unsupported (111) nanosheet comprising 3 cationic layers of m-ZrO<sub>2</sub> (P21/c), each face losing 4 O per 49 Å² and gaining 2 F for every O lost by r²SCAN+rVV10 (remark: not checked against measurements) → relative change in interlayer spacing from the bulk value for cation layers 1 and 2 (layer 1 at the surface, mean of the two faces) 0.4 %
a free-standing (010) film of 7 cation layers cut from θ (C2/m) Al2O3, indexed on a 11.8 × 2.9 × 5.6 Å cell, bare by r²SCAN+rVV10 (remark: this method missed its lab check; it may have no barrier to the lower form; only metastable) → relative change in interlayer spacing from the bulk value for cation layers 1 and 2 (layer 1 at the surface, mean of the two faces) 6.5 %, relative change in interlayer spacing from the bulk value for cation layers 2 and 3 (layer 1 at the surface, mean of the two faces) -1.0 %, relative change in interlayer spacing from the bulk value for cation layers 3 and 4 (layer 1 at the surface, mean of the two faces) 0.7 %